Q: What does the bands' velocities (r2SCAN, with PBEsol's spin-orbit correction) give for Sn2AuNi (P-3m1)?
A: The r2SCAN plasma frequency is 6.25 eV.

Q: What does r2SCAN meta-GGA give for Al3Pd2Y5 (Cmcm)?
A: The r2SCAN plasma frequency is 2.09 eV, the 300 K resistivity of 8-nm-wide square nanowires calculated with the r²SCAN functional is 123.2 μΩ-cm, the r2SCAN electron-phonon resistivity at 77 K in the Ziman approximation is 24.30 μΩ-cm, the Drude transport lifetime τtr at T = 300 K is 8.78 fs, the r2SCAN phonon-limited TCR at 300 K is 0.353 % per K and the ρ_max/ρ_min over crystal directions in r2SCAN is 1.81.

Q: What does r2SCAN meta-GGA give for Al2Fe3Si4 (Cmcm)?
A: The r2SCAN plasma frequency is 3.20 eV, the 300 K resistivity of 8-nm-wide square nanowires calculated with the r²SCAN functional is 9.7 μΩ-cm, the r2SCAN electron-phonon resistivity at 77 K in the Ziman approximation is 1.63 μΩ-cm, the r2SCAN Drude scattering time τ at 300 K is 26.0 fs, the r2SCAN phonon-limited TCR at 300 K is 0.407 % per K and the ratio of the resistivity along the least conductive direction to that along the most conductive is 31.43.

Task: estimate the r2SCAN meta-GGA result for Sc6AsS3 (P2_1/m).
Answer: r2SCAN plasma frequency 1.70 eV, 300 K resistivity of 8-nm-wide square nanowires calculated with the r²SCAN functional 158.9 μΩ-cm, resistivity due to phonon scattering at 77 K, calculated with Ziman's formula 20.76 μΩ-cm, r2SCAN Drude scattering time τ at 300 K 11.4 fs, r2SCAN phonon-limited TCR at 300 K 0.374 % per K and ρ_max/ρ_min over crystal directions in r2SCAN 1.41

Task: estimate the the bands' velocities (r2SCAN, with PBEsol's spin-orbit correction) result for Ni6TaZr (P-6m2).
Answer: r2SCAN plasma frequency 3.04 eV

Q: What does r2SCAN meta-GGA give for Hf5N4 (P-3m1)?
A: The r2SCAN plasma frequency is 4.82 eV, the 300 K resistivity of 8-nm-wide square nanowires calculated with the r²SCAN functional is 39.7 μΩ-cm, the r2SCAN electron-phonon resistivity at 77 K in the Ziman approximation is 4.98 μΩ-cm, the r2SCAN Drude scattering time τ at 300 K is 5.9 fs, the r2SCAN phonon-limited TCR at 300 K is 0.404 % per K and the ratio of the resistivity along the least conductive direction to that along the most conductive is 1.61.

Q: What does the bands' velocities (r2SCAN, with PBEsol's spin-orbit correction) give for GaAuSr (Imm2)?
A: The r2SCAN plasma frequency is 3.54 eV.

Q: What does r2SCAN meta-GGA give for KCu2Se2 (I4/mmm)?
A: The r2SCAN plasma frequency is 2.65 eV, the 300 K resistivity of 8-nm-wide square nanowires calculated with the r²SCAN functional is 48.8 μΩ-cm, the resistivity due to phonon scattering at 77 K, calculated with Ziman's formula is 9.12 μΩ-cm, the r2SCAN Drude scattering time τ at 300 K is 15.0 fs, the r2SCAN phonon-limited TCR at 300 K is 0.348 % per K and the ρ_max/ρ_min over crystal directions in r2SCAN is 7.18.